Computed values

HSE06+D3(BJ) predicts that Hf4ZrS9Te (P3m1, #156) has a volume per atom of 21.9 Å3/atom. PBEsol+SOC gives AcRhH6 (R-3m, #166) ((0001) biaxial strain, ε = -1%) a volume per atom of 9.5 Å3/atom.